According to DFT-r2SCAN, an O atom (bonded to 3 In and 1 Ga; to 2 In and 1 Ga without the defect; 3.50 Å from the defect) at an O vacancy (charge 0; the missing O was bonded to 4 In; nearest metals In at 1.8 Å, In at 2.1 Å, In at 2.2 Å, In at 2.8 Å and In at 3.5 Å) in amorphous 4:1:1 indium-gallium-zinc oxide (remark: not checked against measurements; a learned potential made the glass; includes a lasting rearrangement of the glass; with the core hole its sign may differ) has an initial-state O 1s core-level shift (CLS) from the mean O binding energy in the defect-free film of -0.24 eV and a ΔE_B(O 1s, initial state) with respect to the same site in the defect-free cell of -0.03 eV.